Calculated properties

crystal & space group & system & functional & γ_surf [J/m^2] \\
\hline
(11-20)-oriented SrSiV₂O₈ surface & P-3, #147 & 7.9 Å film & PBEsol & 2.39 \\
(010)-oriented La₃Co₂Ge₄ surface & C2/m, #12 & 4.2 Å film & PBEsol & 1.21 \\
Ba4AgGe & C2/c & (001) surface, 12.3 Å film & PET-OMAD-S (machine-learned potential) & 0.31 \\
(101)-oriented Zr₄NiGa surface & P4/mcc, #124 & 8.2 Å film & PBEsol & 1.84 \\